DFT results

## Ge monovacancy in the vicinity of the Si0.5Ge0.5(001)/SiO2 interface with Si0.5Ge0.5 epitaxially strained to Si, 6.4 Å into the Si0.5Ge0.5 from interface 1, at a site bonded to 2 Ge + 2 Si
r2SCAN meta-GGA results
remark: one site in one model; one charge is only metastable; the defect moves or rebonds away from this site; the same calculation in HSE06 missed its lab check
transition level above valence band of Si0.5Ge0.5 (-3/-4): 0.93 eV